Calculated properties

compound, space group, system, functional, remark, result
Ba3La4O9, #146, "lutetium incorporated on the lanthanum sublattice (site 4 of 4), 1-in-8 replacement", MACE-MPA-0 (machine-learned potential), -, substitution energy -0.96 eV
CGaV2, #194, "ruthenium incorporated on the vanadium sublattice, 1-in-16 replacement", r2SCAN, -, substitution energy 1.38 eV
Ag2BeSnTe4, #121, "lead incorporated on the silver sublattice, 1-in-8 replacement", PBEsol, "doubtful: the average over energy may be far from the value at the Fermi level itself, and can even change the other way", electronic DOS in a window of about ±0.4 eV centered on the Fermi energy 0.321 states/eV per atom
Ga3Al5P4As4, R3m, "neutral Al-on-Ga antisite (next to 1 As and 3 P), 48-atom cell, from the pure elements", HSE06, doubtful: it includes the strain energy of another functional's geometry, E_f -0.42 eV
Au2Ba3CuMg3, #189, -, PET-OMAD-S (machine-learned potential), -, enthalpy of formation -0.31 eV/atom
orthorhombic nickel germanide, -, "(010) facet, d_slab = 5.1 Å", PBEsol, -, work function Φ 4.57 eV
CoRhTaZn, #119, "neutral zinc antisite on the rhodium site, 32-atom host supercell", r2SCAN, -, electronic DOS in a window of about ±0.4 eV centered on the Fermi energy 0.441 states/eV per atom
La2C2N4ClF, Pm, -, PET-MAD-S 1.6 (machine-learned potential), -, volume per atom 15.3 Å³ per atom